First-principles data

ordered InP₀.₅As₀.₅ (P2₁3), (001)-oriented surface, 3.7 Å film / PET-OMat-S (machine-learned potential) / surface energy 0.26 J/m^2